DFT results

We ran LMBJ on BaB2ZrO6 in No. 148 and found that its computed minimum direct energy gap is 5.575 eV.

When InAl2BN4 in No. 111 (biaxially strained by +3% in the (001) plane, cell otherwise fixed) is calculated with PBEsol+D3(BJ), the computed minimum direct energy gap is 1.734 eV.

We ran optB88-vdW on MgPb2I6 in No. 12 (-3% [010] uniaxial strain) and found that its computed minimum direct energy gap is 2.614 eV.

We ran HSE on MgGa2GeN4 in No. 6 and found that its computed minimum direct energy gap is 2.910 eV.